non-crystalline InGaZnO₄, O atom (bonded to 1 Ga and 2 Zn; 3.97 Å from the defect) at an O vacancy (charge +2; the missing O was bonded to 1 Ga and 3 Zn; nearest metals Zn at 2.1 Å, Zn at 2.1 Å, Ga at 2.1 Å, Zn at 2.3 Å and Ga at 3.1 Å)
functional: LAK on r2SCAN geometries
remark: such values missed their lab check; a learned potential made the glass
quadrupole coupling C_Q of ¹⁷O: 3.56 MHz